{"formula": "rhombohedral CaB2HfO6", "sg": "R-3c, #167", "case": "-1.2% (0001) biaxial strain", "xc": "PBE0+SOC", "calculated direct band gap [eV]": 7.741}